Computed values

a-InGaZnO₄ (cooling rate 270 K/ps), O atom (bonded to 2 Ga and 1 Zn; to 2 Ga and 2 Zn without the defect; 3.69 Å from the defect) at interstitial H (charge +1; as a hydroxyl; nearest metals Ga at 2.5 Å, Zn at 2.5 Å, Ga at 2.7 Å, Ga at 3.4 Å and In at 3.4 Å) | r2SCAN meta-GGA (remark: such values missed their lab check; a learned potential made the glass) | ¹⁷O NMR quadrupolar coupling parameter C_Q: -4.44 MHz | asymmetry ηQ of the quadrupole coupling tensor: 0.88